Calculated properties

crystal  symmetry  case  functional  result  expt.
RhLi4O4  I4/m  -  HSE06  elastic constant C44 29.81 GPa; largest local spin magnetic moment μ_spin 1.659 μB; ν (Hill average) 0.302; longitudinal wave speed c_L in a polycrystal 5.684 km/s; isotropic aggregate V_S 3.029 km/s; Θ_D (elastic) 461.6 K  -
AgGaS2  P-4m2  on the lattice of AgGaSe2  PBEsol  elastic constant C44 26.89 GPa; ν (Hill average) 0.226; longitudinal wave speed c_L in a polycrystal 3.912 km/s; isotropic aggregate V_S 2.327 km/s; Θ_D (elastic) 264.2 K  unstrained AgGaS2 (I-42d): Poisson's ratio = 0.37, Debye temperature = 255 K (T -> 0 K)
Ga2ZnCuZr4  R-3m  -  PET-OMat-S (machine-learned potential)  elastic constant C44 18.78 GPa; ν (Hill average) 0.427; longitudinal wave speed c_L in a polycrystal 4.289 km/s; isotropic aggregate V_S 1.528 km/s; Θ_D (elastic) 195.4 K  -
SnCu2Sb  P-6m2  -  PET-OMat-S (machine-learned potential)  elastic constant C44 32.79 GPa; ν (Hill average) 0.347; longitudinal wave speed c_L in a polycrystal 3.717 km/s; isotropic aggregate V_S 1.800 km/s; Θ_D (elastic) 223.8 K  -